DFT results

compound, case, method, remark, "common logarithm of the net per-site reaction rate in s⁻¹ at 150 °C, competition from other reactions ignored", "common logarithm of the net per-site reaction rate in s⁻¹ at 250 °C, competition from other reactions ignored", "common logarithm of the net per-site reaction rate in s⁻¹ at 350 °C, competition from other reactions ignored"
non-crystalline SiO2 with 4.1 surface OH groups per square nanometer, "reaction O-H* + HfCp(NMe2)3 → O-Hf(C5H5)(NMe2)2* + HNMe2 (HfCp(NMe2)3 = (cyclopentadienyl)tris(dimethylamido)hafnium) at a full inhibitor layer of butylphosphonic acid (bound by BuPO3H2 + OH* → PC4H10O3* + H2O; 3.4 per nm²), less one molecule per cell,, in-plane cell area 1.45 nm², pressure of the gas 10 Pa", transition-state theory on r²SCAN+rVV10, not checked against measurements; a spectator ligand has slipped on or left its metal; one patch of a glass that a learned potential made; the slab has a lower form; with estimated vibrations, -8.5, -7.8, -7.3
bare amorphous HfO2, "reaction HfCl4 → HfCl3* + Cl* at a full inhibitor layer of (dimethylamino)trimethylsilane (bound by SiMe3(NMe2) → SiC3H9* + C2H6N*; 0.8 per nm²), 1.19 nm² cell, gas at 10 Pa", transition-state theory on ωB97M-V//r²SCAN+rVV10, "not checked against measurements; from a constrained structure, not a true saddle; one patch of a glass that a learned potential made; the product can fall back, so it assumes a further step that takes 1 s; with estimated vibrations", 3.5, 2.9, 2.4